Formula, Symmetry, Method, N(E_F) [per eV per atom]
Y3Zn2Al4, C2/m, DFT (r2SCAN), 0.51
Rh4CuZn5, P4/mmm, DFT (r2SCAN), 0.36
Hf2Nb2C3, "C2/m, monoclinic", DFT (r2SCAN), 0.30
Na4NiCr3Se8, "R-3m, rhombohedral", DFT (r2SCAN), 0.13
ZrNb3Ga2C2, "P3m1, trigonal", DFT (r2SCAN), 0.38
Y6Pd2C, "P21/c, monoclinic", DFT (r2SCAN), 0.97
Sc5GaSb2, "I4/mcm, tetragonal", DFT (r2SCAN), 0.59
Ti2MoIn, "P4/mmm, tetragonal", DFT (r2SCAN), 0.66
FeNi3Zn, "C2/m, monoclinic", DFT (r2SCAN), 0.59
La3Rh4Ga4, I-43m, DFT (r2SCAN), 0.65
Ba2Zn3Al2, "C2/m, monoclinic", DFT (r2SCAN), 0.57
ordered Nb3In0.25Al0.75, "Pmmm, orthorhombic", DFT (r2SCAN), 1.31